Calculated properties

Task: estimate the r2SCAN result for an O atom (bonded to 2 In and 1 Ga; 2.94 Å from the defect) at interstitial H (charge +1; as a hydroxyl; nearest metals Ga at 2.3 Å, Ga at 2.5 Å, In at 3.2 Å, Ga at 3.4 Å and In at 3.5 Å) in a-InGaZnO4 obtained at a quenching rate of 270 K ps⁻¹ (remark: not checked against measurements; a learned potential made the glass; includes a lasting rearrangement of the glass; without the cell's charged background, about 0.2 eV higher per unit of positive charge; with the core hole its sign may differ).
Answer: initial-state O 1s binding energy relative to the average for oxygen in the defect-free film -0.08 eV and initial-state contribution to the O 1s binding energy shift, referenced to the same atom with no defect present 0.02 eV

Task: estimate the r2SCAN result for an O atom (bonded to 1 In, 1 Ga and 1 Zn; 2.25 Å from the defect) at interstitial H (charge +1; as a hydroxyl; nearest metals Zn at 2.5 Å, Zn at 2.5 Å, In at 2.7 Å, Ga at 2.9 Å and Zn at 3.0 Å) in amorphous In-Ga-Zn oxide (In:Ga:Zn = 1:3:6) (remark: not checked against measurements; a learned potential made the glass; the structure isn't a minimum in HSE06; without the cell's charged background, about 0.2 eV higher per unit of positive charge; with the core hole its sign may differ).
Answer: initial-state O 1s binding energy relative to the average for oxygen in the defect-free film -0.31 eV and initial-state contribution to the O 1s binding energy shift, referenced to the same atom with no defect present 0.19 eV